[PBEsol] Mo₃MnN₄ (molybdenum manganese nitride) (space group P2/m): net magnetic moment μ = 0.16 μ_B/atom